DFT results

| compound | case | theory | shortest Ru–Al bond length [angstrom] | length of the longest ruthenium–aluminum bond [angstrom] | smallest bonded Ru–Ru distance [angstrom] | max. Ru-Ru bond distance [angstrom] | d(Ru–O_ads) [angstrom] | d(Ru–C_ads) [angstrom] |
|---|---|---|---|---|---|---|---|---|
| bare, unpassivated (110) RuAl | surface Ru atom (bonded to 6 Al and 4 Ru, and to O and C of the adsorbate; 0.1 Å above the adsorbate-free surface's top heavy atom; one of 2 alike) beside intact adsorbed CoCp(CO)2, coverage 1.00 per nm² | r²SCAN+rVV10 | 2.56 | 2.64 | 2.93 | 3.06 | 2.25 | 2.27 |